Computed values

formula; space group; system; functional; remark; surface energy per unit area [J/m^2]
Nb3Mo4; R-3m; (01-18) face; r2SCAN; -; 3.21
MgH2 (magnesium hydride); P-3m1; (0001) face; r2SCAN+rVV10; -; 0.09
Ti4CN2; Cmmm; (010) surface; r2SCAN; -; 2.03
Sn7Sb2Te2; R-3m; (0001) surface; PBEsol; -; 0.39
Ba2AgScO4; P4/mmm; (101) face; r2SCAN; -; 0.85
Sr5Ge2N6; C2/m; (10-1) face; r2SCAN; perhaps lowered by a distortion; 0.83
FeSb2 (iron diantimonide); Pnnm; (111) face, non-spin-polarized; PBEsol; -; 1.10
Ti3VN3; Cm; (001) surface; PBEsol; -; 2.45